crystal	theory	0–0 transition energy [eV]
3C-SiC:OV⁰ (back atom: C) at ε = (−0.6, −1.6, −1.4)%	ΔSCF r2SCAN	1.199